First-principles data

compound & system & method & calculated E$_{g}$ [eV] \\
\hline
HfSn$_{2}$S$_{3}$Se$_{3}$ & freestanding sheet & GGA-PBEsol & 0.55 \\